Simulation summary

crystal & symmetry & method & remark & direction-averaged hole mass m$_h$ (harmonic mean) [m_e] \\
\hline
SnGeBi2Te5 & R3m & DFT (LDA) & doubtful: the gap is so narrow that the bands may be inverted & 0.266 \\